Computed values

At the PBEsol level, K2Cu4Co2S5 (I4/mmm) shows a calculated bandgap of 0.00 eV.
According to r2SCAN, LiMgN₈Sc₅V₂ (0001) (R3m, #160) has a surface energy γ of 0.79 J m⁻².
At the r2SCAN level, Ag₂CdGeO₄ (P2/c, #13) shows a calculated min. direct gap of 0.71 eV.
At the r²SCAN+DMFT at 600 K level, Cu8GeSi3O16 (P-4m2) (double counting: following, bands: r2scan, kelvin: 600) shows a share of the density of states projected onto magnetic ions at the poorer gap edge in dynamical mean-field theory (0 if there is no gap or a wide band sets it) of 45 %.
At the r2SCAN level, Nb3C (I4/mmm) shows a calculated bandgap of 0.00 eV.
According to r²SCAN+rVV10, Cr₂Se₆ZnZr (Pmma, #51) (remark: the magnetic order is undecided) has a maximum local moment m_max of 2.91 μB, a saturation magnetization of 0.24 T and a min(E_non-FM) − E_FM of 0.0 meV per magnetic atom.
According to r2SCAN, the (011) surface of IrGe (Pnma) has a surface energy γ of 1.43 J m⁻².
According to r2SCAN, LiNbFe2SiP (P4/nmm) has a shear modulus μ of 67 GPa and a modulus of elasticity of 167 GPa.
According to r2SCAN, B₃CsF₁₂Mg (R3c, #161) has a magnetic moment per atom of 0.00 μB/atom.
At the r²SCAN+U level, CuO₃Pr (Imma, #74) (remark: 4f levels left out) shows a calculated min. direct gap of 1.13 eV.
At the r2SCAN level, Ag₂O₃ (Fdd2, #43) (without spin polarization) shows an E_f of -0.04 eV per atom. As measured, Ag2O3 (Fdd2) has a formation enthalpy of 33.9 kJ/mol (298 K).
According to r2SCAN, Fe₃N₂S (Cmc2₁, #36) has a V/N of 13.1 A^3/atom.
According to r²SCAN+rVV10, Bi (R3̄c, #167) (without spin polarization) has a ρ of 10.79 g/cm3, a cohesive energy of 2.39 eV per atom and a DOS at E_F of 0.445 per eV per atom. Measurements on Bi (A7, R-3m) find a density of 9.8 g/cm³ (293 K). Measurements on Bi (R-3m) find a cohesive energy of 2.17 eV per atom (heat of sublimation).
At the r²SCAN+rVV10 level, Bi₂SiZn (I4̄2d, #122) (without spin polarization) shows an E_f of 0.22 eV per atom.
At the r²SCAN+rVV10 level, AsCdGaO (Pca2₁, #29) shows a ρ of 6.25 g/cm3, a formation energy with respect to competing phases of 102 meV/atom, a cohesive energy of 3.50 eV per atom and a DOS at E_F of 0.15 per eV per atom.
According to HSE06, Mg₄O₅V (R3̄m, #166) has a maximum local moment m_max of 2.17 μB, a saturation magnetization of 0.00 T and a min(E_non-FM) − E_FM of -295 meV per magnetic atom.